* Mg8 Sr1 Zn4 (space group I4/mmm, #139), point defect V_Sr×, 52-atom host supercell: DFT (PBEsol) electronic DOS in a window of about ±0.4 eV centered on the Fermi energy 0.410 states/eV per atom
* Au3 In1 Sc2 (space group P-3m1, #164): v2-sregTM electronic DOS in a window of about ±0.4 eV centered on the Fermi energy 0.512 states/eV per atom
* NiAl8 (space group I4/mmm), neutral Al vacancy (next to 10 Al and 2 Ni), 27-atom cell: HSE06 hybrid DFT (remark: doubtful) electronic DOS in a window of about ±0.4 eV centered on the Fermi energy 0.387 states/eV per atom
* Ga2 In1 Mg5 (space group C222, #21): DFT (PBEsol) electronic DOS in a window of about ±0.4 eV centered on the Fermi energy 0.404 states/eV per atom, mixing energy relative to In3Ga and Mg3Ga in the I4/mmm structure -28.77 meV per atom
* B2 ruthenium aluminide: DFT-LDA electronic DOS in a window of about ±0.4 eV centered on the Fermi energy 0.764 states/eV per atom
* Fe3 Hf2 Mo1 (space group R-3m, #166), point defect V_Mo×, 24-atom host supercell: HSE06 hybrid DFT (remark: not the ground state) electronic DOS in a window of about ±0.4 eV centered on the Fermi energy 0.467 states/eV per atom, spin polarization near the Fermi level 7.77 %, total spin moment ms of the cell 23.81 Bohr magnetons, highest spin moment of any atom 2.993 Bohr magnetons
* Au1 B1 Ni3 Y1 (space group P-31m, #162), point defect C_B, 1 in every 6 substituted: HSE06 hybrid DFT electronic DOS in a window of about ±0.4 eV centered on the Fermi energy 0.333 states/eV per atom
* C5 Sc8 (space group C2/m, #12), point defect V_C× (site 1 of 3), 26-atom host supercell: r2SCAN meta-GGA electronic DOS in a window of about ±0.4 eV centered on the Fermi energy 0.643 states/eV per atom